DFT results

DFT-PBEsol run on SrInSn4 (Immm) finished: reflectance at 589 nm = 73.17 %, refractive index at 589 nm = 2.355, extinction coefficient at 589 nm = 4.884, refractive index at 193 nm = 0.472, extinction coefficient at 193 nm = 2.011
DFT-PBEsol run on Ag8Al (#12) (remark: doubtful) finished: reflectance at 589 nm = 90.80 %, refractive index at 589 nm = 0.379, extinction coefficient at 589 nm = 3.820, refractive index at 193 nm = 0.917
DFT-PBEsol run on YAu2SnAl (#129) (remark: doubtful) finished: reflectance at 589 nm = 53.30 %, extinction coefficient at 589 nm = 3.123
EV93 run on K2CuAuI6 (#139) (remark: doubtful: the result may have an error that comes from the set-up or the analysis) finished: reflectance at 589 nm = 13.68 %
DFT-PBEsol run on RuAl2 (#139) finished: reflectance at 589 nm = 44.48 %, refractive index at 589 nm = 4.830, extinction coefficient at 589 nm = 0.900, refractive index at 193 nm = 2.194, extinction coefficient at 193 nm = 2.931
DFT-PBEsol run on Nb4AgAlC2 (#187) finished: reflectance at 589 nm = 47.06 %, refractive index at 589 nm = 3.273, extinction coefficient at 589 nm = 2.544, refractive index at 193 nm = 2.104, extinction coefficient at 193 nm = 2.275
DFT-PBEsol run on Nb4Fe5Ge (P4/mmm) finished: reflectance at 589 nm = 60.87 %, refractive index at 589 nm = 4.100, extinction coefficient at 589 nm = 3.988, refractive index at 193 nm = 1.052, extinction coefficient at 193 nm = 2.749
DFT-PBEsol run on K2BaPtO4 (I-4m2), -1% biaxial strain in the (001) plane finished: reflectance at 589 nm = 17.21 %, refractive index at 589 nm = 1.409, extinction coefficient at 589 nm = 1.002, refractive index at 193 nm = 2.291, extinction coefficient at 193 nm = 1.000